Formula & Case & Method & Remark & Electron-impact ionization rate coefficient (Maxwellian electrons, kT = 2 eV) [m³/s] & Electron-impact ionization rate coefficient (Maxwellian electrons, kT = 3 eV) [m³/s] & Electron-impact ionization rate coefficient (Maxwellian electrons, kT = 5 eV) [m³/s] & Electron-impact ionization rate coefficient (Maxwellian electrons, kT = 10 eV) [m³/s] \\
\hline
gaseous SiMe3Et & name: ethyltrimethylsilane & binary-encounter-Bethe (BEB) theory on G0W0 levels//ωB97X-D3(BJ) & not checked against measurements & 3.6e-16 & 3.4e-15 & 2.5e-14 & 1.3e-13 \\